Calculated properties

According to HSE06, VRh(100) surface (Cmmm, #65) (14.4 Å thick film) has a work function φ of 4.6 eV.

At the PBEsol level, the (100) surface of Ba2Bi (I4/mmm) (10.4 Å film) shows a work function φ of 2.2 eV.

According to PBEsol, a Cl substitutional on S (Cl_S) (2-fold site) in a sheet of tin sesquisulfide (Sn₂S₃) (1-in-18 replacement) has a work function φ of 4.6 eV.

According to r2SCAN+D3(BJ)-ATM, Y₃CuO(100) surface (Cmcm, #63) (5.3 Å thick film) has a work function φ of 2.8 eV.